Simulation summary

formula, symmetry, method, G-modulus [GPa], modulus of elasticity [GPa]
manganese hafnium oxide (MnHfO3), Pba2, r²SCAN+U, 64, 171
calcium platinum germanide (Ca2Pt4Ge3), Cmce, r2SCAN, 36, 99